Crystal & Case & Method & Remark & Result \\
\hline
aqueous-phase reaction between H$_{2}$O and Zr(OH)$_{3}$(NHZr(OH)$_{3}$) producing Zr(OH)$_{3}$(NH$_{2}$) and Zr(OH)$_{4}$ & in pure water, 1 M undissociated molecules, continuum solvation only & r2SCAN-D4/SMD//B3LYP-D4 & checked against only a few measurements & Gibbs energy of reaction at 25 °C -73.9 kJ/mol \\
gas-phase protolysis Cu(acac)2 + HI → Cu(acac)I + Hacac & Hacac: acetylacetone (enol), acac: acetylacetonate & ωB97X-D3(BJ) & - & activation entropy at 298 K and 1 bar (from separated reactants, doublet path) -155.2 J/(mol K); zero-point contribution to the activation enthalpy (from separated reactants, doublet path) 9.0 kJ/mol \\